Computed values

PET-OMat-S (machine-learned potential) gives Ba4As (space group Pm-3m) an enthalpy of formation of -0.43 eV atom⁻¹.